Computed values

Crystal & Case & Method & Remark & Result \\
\hline
polar orthorhombic (Pca21) HfO2 with La on 3.12% of the cation sites, Sc on 3.12% of the cation sites and compensating vacancies on 1.56% of the O sites & stress-free, one quasi-random Hf30LaScO63 cell & r²SCAN & - & tr(ε^S)/3 (static, relative) 22.1; εaa(0) at fixed strain, a being the long axis 19.9; static dielectric constant along b at fixed strain 23.3; static dielectric constant along the polar c axis at fixed strain 23.2 \\
bare Ir(111) surface & N atom (bonded to 2 N, and to Ir of the surface) of intact adsorbed benzotriazole, coverage 0.98 per nm² & PBEsol ΔSCF on r2SCAN+rVV10 geometries & not checked against measurements & core-level N 1s binding-energy shift (relative to N bonded to 2 N in gaseous benzotriazole, after adding the adsorbate-free surface's work function) -1.13 eV \\
the gas-phase dissociative ionization e⁻ + Co(CO) → Co⁺ + CO + 2 e⁻ & - & r2SCAN-D4//ωB97X-D3(BJ) & not checked against measurements & thermochemical threshold Eth(0 K) 9.58 eV \\
InGaZnO4 (amorphous, quench rate = 270 K/ps) & Zn atom (with a share of the trapped electrons; neighbours O at 1.91, 2.00 and 2.36 Å; nearest metal Zn at 2.50 Å; 1.67 Å from the defect) at an O vacancy holding one H (charge -1; as H on metal; the missing O was bonded to 1 In, 1 Ga and 2 Zn; nearest metals Zn at 1.7 Å, Zn at 1.8 Å, Ga at 1.8 Å, In at 2.6 Å and Zn at 3.3 Å) & LAK ΔSCF on r2SCAN geometries & not checked against measurements; a learned potential made the glass; it may ionize in a larger cell; metals trap two of the electrons, and in HSE06 such forms are almost never as stable as charge +1; without the cell's charged background, about 0.2 eV higher per unit of positive charge & EB(Zn 2p) − ⟨EB(Zn 2p, defect-free film)⟩ -0.34 eV \\
wurtzite beryllium oxide & chromium replacing beryllium, charge -1, 5 unpaired electrons, no free-carrier scattering, 1e20 defects/cm³, averaged over directions & r2SCAN + T-matrix and Boltzmann transport & this method missed its lab check on dopants that give free carriers; the defect's scattering is probably a little low; leaves out scattering by the defect's spin or reorientation & kL (T = 300 K, boundary scattering length 20 nm) 41.1 W/(m K); kL (T = 300 K, boundary scattering length 100 nm) 82.4 W/(m K); kL (T = 300 K, boundary scattering length 1000 nm) 120 W/(m K) \\
NH-for-Se substitution in a suspended 2H-WSe2 monolayer & - & HSE & not checked against measurements & formation energy when neutral (from N2 gas, H2 gas and solid Se) -0.05 eV \\
α-cristobalite SiO2(101) surface with 4.9 single silanol groups per nm² & Hf atom (in C6H15HfN2; bonded to 2 N and C, and to 2 O of the surface) of the adsorbed product of the step O-Hf(NEtMe)3* → O-Hf(NEtMe)(NMeCHMe)* + HNEtMe (earlier: Hf(NEtMe)4 binds at O-H and loses NEtMe as HNEtMe), coverage 0.61 per nm² & r2SCAN+rVV10 & the product may have lower forms & shortest Hf–N bond length 1.94 Å; longest Hf–N bond length 2.12 Å; length of the Hf–C bond 2.19 Å; min. Hf-O bond length (to surface) 2.00 Å; length of the longest bond from hafnium to surface oxygen 2.26 Å; height above the topmost non-hydrogen atom of the adsorbate-free surface 1.1 Å \\
a-Al2O3 (7.2 OH/nm²) & surface Al atom (bonded to 4 O, and to O of the adsorbate; 1.6 Å below the adsorbate-free surface's top heavy atom) beside intact adsorbed Hf(OMe)4, coverage 0.90 per nm² & r2SCAN+rVV10 & one small patch, and a learned potential made the glass; the surface is metastable, as it has a lower form; partly dissociated, with a bond stretched by over 18%; a bond of the surface opens & shortest Al–O bond length 1.83 Å; longest Al–O bond length 1.89 Å; substrate–adsorbate bond distance d(Al–O) 1.78 Å \\
gas-phase ion-pair formation e⁻ + AlMe(Me-amd) → Al(Me-amd)⁺ + CH3⁻ + e⁻ & Me-amd: N,N'-dimethylacetamidinato & PBE0-D3(BJ)//ωB97X-D3(BJ) & not checked against measurements & thermochemical threshold Eth(0 K) 8.65 eV \\
gas-phase dissociation SiEtF3 → SiEtF2 + F & - & r2SCAN-D4//ωB97X-D3(BJ) & not checked against measurements & D_0 6.87 eV \\
the gas-phase dissociation HfCl3(OMe) → HfCl3 + OCH3 & - & B2GP-PLYP-D3(BJ)//ωB97X-D3(BJ) & not checked against measurements & D_0 5.48 eV \\
sodium–tantalum neutral-atom pair in isolation & lowest electronic state found, relative to the separate atoms & scalar-relativistic ωB97M-V & not checked against measurements; lacks spin-orbit coupling, which matters here & pair interaction energy at an interatomic distance of 2.6 Å -0.279 eV \\